Q: What does HSE06 give for Hf2SnN MAX phase (space group P63/mmc, no. 194)?
A: The DOS within ~0.2 eV of E_F is 0.321 states/eV per atom.